{"formula": "kesterite-type Cu2ZnSnSe4", "case": "sheared by +4.5% between the [100] and [001] axes", "measured": "unstrained Cu2ZnSnSe4 (I-4): band gap = 1.0 eV (direct)", "xc": "HSEsol", "calculated band gap [eV]": 0.60}
{"formula": "Mn3CoNi12", "sg": "P4/mmm", "xc": "DFT (r2SCAN)", "lattice constant a [Å]": 3.534, "lattice constant c [Å]": 14.17, "density [g/cm³]": 8.709, "mean distance to the nearest neighbour [Å]": 2.483}
{"formula": "CaInBr6", "sg": "Fm-3m", "xc": "PET-MAD-S 1.6 (machine-learned potential)", "volume [Å³/atom]": 42.5}
{"formula": "Pb5Ge3O8", "sg": "Cm", "xc": "DFT (r2SCAN)", "electron effective mass [m_e]": 0.61}